First-principles data

[r²SCAN] tetragonal As₃InPd₄Sr₂ (space group P4̄m2, tetragonal): enthalpy of formation = -0.8 eV per atom
[r²SCAN] Ti6Co2Ni (space group Fmmm): enthalpy of formation = -0.3 eV per atom
[r²SCAN] tetragonal Ir₉RhV₂ (space group P4/mmm, tetragonal): enthalpy of formation = -0.4 eV per atom
[r²SCAN] hexagonal Dy₃GaNiSe₇ (space group P6₃, hexagonal): enthalpy of formation = -1.6 eV per atom
[r²SCAN] orthorhombic Ga₂GeRh (space group Cmcm, orthorhombic): enthalpy of formation = -0.3 eV per atom
[r²SCAN] tetragonal AgRhSc₂ (space group P4/mmm, tetragonal): enthalpy of formation = -0.7 eV per atom
[r²SCAN] orthorhombic LaPt₂Sn₂Ta (space group Pmn2₁, orthorhombic): enthalpy of formation = -0.8 eV per atom
[r²SCAN] monoclinic NNi₄Pd (space group C2/c, monoclinic): enthalpy of formation = 0.0 eV per atom
[r²SCAN] MgZr6Te2 (space group P-62m): enthalpy of formation = -0.4 eV per atom
[r²SCAN] triclinic Au₂F₅ (space group P1̄, triclinic): enthalpy of formation = -1.1 eV per atom
[r²SCAN] tetragonal Al₂Pd₂Sr (space group P4/nmm, tetragonal): enthalpy of formation = -0.8 eV per atom
[r²SCAN+rVV10] monoclinic CuNi₂Te₃ (space group P2₁/m, monoclinic): enthalpy of formation = -0.1 eV per atom
[r²SCAN] Sr2Zn2In (space group Cmmm): enthalpy of formation = -0.3 eV per atom
[r²SCAN] Mo3Co2N (space group P4132): enthalpy of formation = -0.1 eV per atom
[r²SCAN] rhombohedral Bi₂O₁₂S₃ (space group R3̄c, rhombohedral): enthalpy of formation = -1.4 eV per atom [experimental value: Bi2O12S3 (phase not stated): formation enthalpy -2544.3 kJ/mol, or -1.5512 eV/atom (298 K)]
[r²SCAN] tetragonal Pd₂TiZn (space group I4/mmm, tetragonal): enthalpy of formation = -0.6 eV per atom
[r²SCAN] CePa4N5 (space group R-3m): enthalpy of formation = -1.8 eV per atom
[r²SCAN] FeNi2Pt (space group I-4m2): enthalpy of formation = -0.2 eV per atom
[r²SCAN] orthorhombic B₁₂MgSi₂ (space group Pnma, orthorhombic): enthalpy of formation = -0.1 eV per atom
[r²SCAN+U] triclinic CaFe₄O₁₆P₄ (space group P1̄, triclinic): enthalpy of formation = -2.3 eV per atom
[r²SCAN] Li2AuPS4 (space group I-4): enthalpy of formation = -0.7 eV per atom
[r²SCAN+rVV10] monoclinic At₂F₃Tl₅ (space group C2/m, monoclinic): enthalpy of formation = -1.3 eV per atom
[r²SCAN+rVV10] FrCu3S2 (space group P-3m1): enthalpy of formation = -0.6 eV per atom
[r²SCAN+rVV10] rhombohedral BrCaPZn (space group R3̄m, rhombohedral): enthalpy of formation = -1.4 eV per atom
[r²SCAN+U] trigonal Cl₉Cs₃Na₂Pu (space group P3̄m1, trigonal): enthalpy of formation = -2.2 eV per atom
[r²SCAN] orthorhombic CoPd₃ (space group Pmm2, orthorhombic): enthalpy of formation = 0.0 eV per atom
[r²SCAN+rVV10] orthorhombic Au₄Bi₄Sr₃ (space group Immm, orthorhombic): enthalpy of formation = -0.6 eV per atom
[r²SCAN+rVV10] monoclinic AmGeKS₄ (space group P2₁, monoclinic): enthalpy of formation = -1.3 eV per atom
[r²SCAN] La2Zn2Al (space group C2/m): enthalpy of formation = -0.4 eV per atom
[r²SCAN] Y3Ge2Si2 (space group C2/m): enthalpy of formation = -0.8 eV per atom
[r²SCAN+U] monoclinic Li₄MnO₆Pd (space group C2, monoclinic): enthalpy of formation = -1.9 eV per atom
[r²SCAN] Yb2MgOsO6 (space group R-3): enthalpy of formation = -2.6 eV per atom